DFT results

transition-state theory on RPBE//r²SCAN+rVV10 predicts that the ligand transfer O* + COCl2 → O-COCl* + Cl*, which hands Cl to a top Si atom (originally bonded to 4 O) on amorphous SiO2 with 1.4 free OH per nm² (1.45 nm² cell) (remark: not checked against measurements; one patch of a glass that a learned potential made; the site is in a strained three-membered ring; the surface is metastable, as it has a lower form) has a log10 r (r in s⁻¹ per free site) from the gas phase at 1 Torr, 150 °C of -23.3, a log10 r (r in s⁻¹ per free site) from the gas phase at 1 Torr, 250 °C of -18.8 and a log10 r (r in s⁻¹ per free site) from the gas phase at 1 Torr, 350 °C of -15.6.